Computed values

According to HSE06, CuAlSi2P4 (space group I-4) has a volume of 18.5 Å³ per atom. At the r2SCAN level, a (130)-oriented intermetallic Pd2Pt3Al2 surface (space group Ibam) shows a work function of 5.02 eV. At the HSE06 level, ZnMnF6 (zinc manganese fluoride) (space group R-3) shows a calculated band gap of 4.90 eV. At the HSE06 level, Al3As5O12 (space group R3) shows a formation energy of -1.77 eV per atom. According to LDA, InGaO3 (indium gallium oxide) (space group Pna2_1) has a shear modulus of 88 GPa and a Young's modulus of 230 GPa. According to r2SCAN, In3GaN4 (indium gallium nitride) (space group I-42m) has a volume of 14.4 Å³ per atom. According to r2SCAN, the (10-14) surface of MgZrN2 (magnesium zirconium nitride) (space group R-3m) has an ionization potential of 4.19 eV. According to HSE06, TmCuZn2O4 (thulium copper zinc oxide) (space group P-3m1) (remark: 4f levels left out) has a calculated band gap of 2.86 eV.